First-principles data

Crystal; Symmetry; Case; Method; Remark; Result
Nb2Ta2AsN3; No. 25; (001) biaxial strain, ε = +0.8%; PBEsol; without LO-TO splitting; top zone-centre optical mode 542 cm-1
MoHfTiSi6; No. 3; -; PBEsol; -; θD from elastic constants 623.1 K